Computed values

## Cs₂CaCd₂S₄ (C2/m)
BLYP results
remark: doubtful: it includes the strain energy of another functional's geometry
ΔE_f: -1.20 eV per atom

## AuCuAl₂O₄ (P6̄m2)
r2SCAN meta-GGA results
ΔE_f: -2.18 eV per atom

## Sr₂AgSi (Amm2)
DFT (PBEsol) results
ΔE_f: -0.32 eV per atom

## ordered GaInTe₀.₅S₁.₅Se (P1)
DFT (PBEsol) results
ΔE_f: -0.50 eV per atom

## BaPbF₄ (P4/mmm)
r2SCAN meta-GGA results
ΔE_f: -3.37 eV per atom

## Sc4SeS3Cl4 (Fmm2)
r2SCAN+D3(BJ) results
ΔE_f: -2.35 eV per atom

## ordered Ta₀.₂₅Nb₀.₇₅As₀.₂₅P₀.₇₅ (Cm)
r2SCAN meta-GGA results
ΔE_f: -1.00 eV per atom

## LaCdSi₂ (P3̄m1)
PET-MAD-S 1.6 (machine-learned potential) results
ΔE_f: -0.42 eV per atom

## SrGa₂H₆ (R3m)
HSE06+D3(BJ) results
ΔE_f: -0.05 eV per atom

## TiIr (Cmmm)
MS-B86bl results
remark: doubtful: it includes the strain energy of another functional's geometry
ΔE_f: -0.91 eV per atom

## Na₂GeBr₂Cl₂ (Cmmm)
TM results
ΔE_f: -1.40 eV per atom

## Ba₄BiSb₃O₁₀ (P1)
DFT-LDA results
remark: doubtful: it includes the strain energy of another functional's geometry
ΔE_f: -2.31 eV per atom